Computed values

| Formula | Symmetry | Functional | Remark | E_mix (ref. MgSe and MgS, both R3m) [meV atom⁻¹] |
|---|---|---|---|---|
| Mg6SeS5 | Pm, no. 6 | AM05 | doubtful: it includes the strain energy of another functional's geometry | 4.907 |
| Mg3Se2S | Pm | r2SCAN+rVV10 | doubtful: it includes the strain energy of another functional's geometry | 6.172 |
| Mg3SeS2 | Pm | PET-OMAD-S+D3(BJ) (machine-learned potential) | - | 6.367 |